We ran MS0 on Cd₂PbSnSeTe₃ (Pm) and found that its energy of mixing from Pb2Cd2SeTe3 and Sn2Cd2SeTe3 in the Pm structure is -1.512 meV/atom.